Computed values

formula; case; method; remark; reaction enthalpy at 298 K [eV]
reaction IrCl(CO)3(g) + 1/4 N2H4(g) → Ir(s) + 3 CO(g) + 1/4 N2(g) + HCl(g); -; ωB97M(2) with measured sublimation enthalpies; the same calculation in ωB97M-V missed its lab check; 1.57
reaction MoOCl4(g) + 2 chd(g) → Mo(s) + 2 C6H6(g) + 1/2 O2(g) + 4 HCl(g); chd: 1,3-cyclohexadiene; ωB97M(2) with measured sublimation enthalpies; the same calculation in ωB97M-V missed its lab check; 1.55
reaction Ru(Me-amd)2(CO)2(g) + 1/8 chd(g) → Ru(s) + 2 CH3NC(CH3)NCH2(g) + 2 CO(g) + 3/4 CH4(g); Me-amd: N,N'-dimethylacetamidinate, chd: 1,3-cyclohexadiene; ωB97M(2) with measured sublimation enthalpies; the same calculation in ωB97M-V missed its lab check; 3.16
the reaction Rh(CH2CHCHCH2)Cp(g) + 47/2 O3(g) → Rh(s) + 9 CO2(g) + 47/2 O2(g) + 11/2 H2O(g); -; CCSD(T) with measured sublimation enthalpies; -; -88.26